Crystal  Space group  Method  Result
Ba1 Hf4 Se8  No. 166  r2SCAN+rVV10  orbital-resolved DOS at EF for Ba 5d (eV⁻¹ per Ba atom) 0.15; orbital-resolved DOS at EF for Hf 5d (eV⁻¹ per Hf atom) 0.76; orbital-resolved DOS at EF for Se 4p (eV⁻¹ per Se atom) 0.086
Au6 In5  No. 65  r²SCAN  orbital-resolved DOS at EF for Au 5d (eV⁻¹ per Au atom) 0.078; orbital-resolved DOS at EF for In 5s (eV⁻¹ per In atom) 0.15; orbital-resolved DOS at EF for In 5p (eV⁻¹ per In atom) 0.37
Al12 Ca2 Cu7  No. 147  r²SCAN  orbital-resolved DOS at EF for Ca 3d (eV⁻¹ per Ca atom) 0.27; orbital-resolved DOS at EF for Cu 3d (eV⁻¹ per Cu atom) 0.069; orbital-resolved DOS at EF for Al 3p (eV⁻¹ per Al atom) 0.30
B2 Ru5 Sc1 Zr2  No. 127  r²SCAN  orbital-resolved DOS at EF for Sc 3d (eV⁻¹ per Sc atom) 0.29; orbital-resolved DOS at EF for Zr 4d (eV⁻¹ per Zr atom) 0.52; orbital-resolved DOS at EF for Ru 4d (eV⁻¹ per Ru atom) 0.73; orbital-resolved DOS at EF for B 2p (eV⁻¹ per B atom) 0.18
Y2CuAu  Amm2  r²SCAN  orbital-resolved DOS at EF for Y 4d (eV⁻¹ per Y atom) 1.02; orbital-resolved DOS at EF for Cu 3d (eV⁻¹ per Cu atom) 0.055; orbital-resolved DOS at EF for Au 5d (eV⁻¹ per Au atom) 0.046
CaZrBi2  R-3m  r2SCAN+rVV10  orbital-resolved DOS at EF for Ca 3d (eV⁻¹ per Ca atom) 0.12; orbital-resolved DOS at EF for Zr 4d (eV⁻¹ per Zr atom) 0.44; orbital-resolved DOS at EF for Bi 6s (eV⁻¹ per Bi atom) 0.001; orbital-resolved DOS at EF for Bi 6p (eV⁻¹ per Bi atom) 0.13
As2 Nb1 Ni4  No. 136  r²SCAN  orbital-resolved DOS at EF for Nb 4d (eV⁻¹ per Nb atom) 1.31; orbital-resolved DOS at EF for Ni 3d (eV⁻¹ per Ni atom) 0.82; orbital-resolved DOS at EF for As 4s (eV⁻¹ per As atom) 0.040; orbital-resolved DOS at EF for As 4p (eV⁻¹ per As atom) 0.17
B2 Ge1 Ru5 Y2  No. 127  r²SCAN  orbital-resolved DOS at EF for Y 4d (eV⁻¹ per Y atom) 0.26; orbital-resolved DOS at EF for Ru 4d (eV⁻¹ per Ru atom) 1.15; orbital-resolved DOS at EF for Ge 4s (eV⁻¹ per Ge atom) 0.009; orbital-resolved DOS at EF for Ge 4p (eV⁻¹ per Ge atom) 0.17; orbital-resolved DOS at EF for B 2p (eV⁻¹ per B atom) 0.14